Computed values

[r2SCAN] V4MoS8 (P63/mmc): log moment slope with log volume = 8.09, hydrostatic bulk modulus = 77.1 GPa
[r2SCAN] Y2TaPd9 (P4/mmm): permittivity at 633 nm (ε1) = 13, permittivity at 633 nm (ε2) = 38